Simulation summary

According to DFT-r2SCAN, RbBiS2 (No. 166) has a volumetric mass density of 5.16 g/cm^3 and an E_hull (compound itself excluded from the hull) of -60 meV/atom.
According to DFT-r2SCAN, SiO2 (No. 217) has a volumetric mass density of 1.77 g/cm^3, an E_hull (compound itself excluded from the hull) of 16 meV/atom and a cohesive energy (E_coh) of 6.46 eV/atom. Experiment gives SiO2 (amorphous) a cohesive energy of 1851.5 kJ/mol, or 6.3967 eV per atom (298 K, enthalpy of atomisation from thermochemical data). Experiment gives SiO2 (amorphous, fused quartz glass) a density of 2.2 g/cm³ (293 K).
According to DFT-r2SCAN, LaOsO4 (Cmc21) has a volumetric mass density of 8.32 g/cm^3, an E_hull (compound itself excluded from the hull) of -2 meV/atom and a cohesive energy (E_coh) of 6.20 eV/atom.
According to r²SCAN+D4, Si(CN)Cl3 (No. 160) has a volumetric mass density of 1.66 g/cm^3 and an E_hull (compound itself excluded from the hull) of 340 meV/atom.
At the DFT-r2SCAN level, Na6MgCl8 Suzuki phase shows a volumetric mass density of 2.13 g/cm^3, an E_hull (compound itself excluded from the hull) of -5 meV/atom and a cohesive energy (E_coh) of 3.35 eV/atom.
At the DFT-r2SCAN level, Ca4Cu2Mn9O24 (No. 8) shows a volumetric mass density of 4.49 g/cm^3 and a cohesive energy (E_coh) of 5.11 eV/atom.
According to DFT-r2SCAN, Lu2GaNbO6 (No. 14) has a volumetric mass density of 7.51 g/cm^3, an E_hull (compound itself excluded from the hull) of 267 meV/atom and a cohesive energy (E_coh) of 6.43 eV/atom.
According to DFT-r2SCAN, GdHfRe4 (P63mc) has a volumetric mass density of 16.67 g/cm^3, an E_hull (compound itself excluded from the hull) of 42 meV/atom, a cohesive energy (E_coh) of 7.00 eV/atom and a total DOS at the Fermi energy of 0.86 per eV per atom.
At the DFT-r2SCAN level, Ca3Ni4Si11 (No. 38) shows a volumetric mass density of 3.87 g/cm^3, an E_hull (compound itself excluded from the hull) of 34 meV/atom, a cohesive energy (E_coh) of 4.68 eV/atom and a total DOS at the Fermi energy of 0.23 per eV per atom.
According to r²SCAN+rVV10, Cs2O (No. 60) has a volumetric mass density of 5.12 g/cm^3, an E_hull (compound itself excluded from the hull) of 52 meV/atom and a cohesive energy (E_coh) of 2.61 eV/atom. As measured, Cs2O (CdCl2 type, R-3m) has a density of 4.69 g/cm³ (pycnometric). As measured, Cs2O (R-3m) has a cohesive energy of 2.58 eV per atom (heats of formation).
At the DFT-r2SCAN level, NaMgH3 (Pnma) shows a volumetric mass density of 1.52 g/cm^3, an E_hull (compound itself excluded from the hull) of -23 meV/atom and a cohesive energy (E_coh) of 2.26 eV/atom.
According to DFT-r2SCAN, Ti3Fe4Co8 (No. 221) has a volumetric mass density of 7.37 g/cm^3, an E_hull (compound itself excluded from the hull) of 185 meV/atom, a cohesive energy (E_coh) of 4.80 eV/atom and a total DOS at the Fermi energy of 0.40 per eV per atom.
According to DFT-PBE, TiCuSi (No. 129) has a volumetric mass density of 5.52 g/cm^3, a cohesive energy (E_coh) of 4.99 eV/atom and a total DOS at the Fermi energy of 0.46 per eV per atom.
According to DFT-PBE, Li2Os3B2 (No. 55) has a volumetric mass density of 12.80 g/cm^3, an E_hull (compound itself excluded from the hull) of 70 meV/atom, a cohesive energy (E_coh) of 5.91 eV/atom and a total DOS at the Fermi energy of 0.48 per eV per atom.
According to r²SCAN+rVV10, Lu2TeO6 (No. 136) has a volumetric mass density of 8.18 g/cm^3, an E_hull (compound itself excluded from the hull) of 49 meV/atom and a cohesive energy (E_coh) of 5.96 eV/atom.
According to r²SCAN+rVV10, NaB(OH)4 (No. 19) has a volumetric mass density of 2.11 g/cm^3, an E_hull (compound itself excluded from the hull) of 34 meV/atom and a cohesive energy (E_coh) of 4.44 eV/atom. When NaB(OH)4 (P-1) is measured, the density is 1.909 g/cm³ (printed as specific gravity).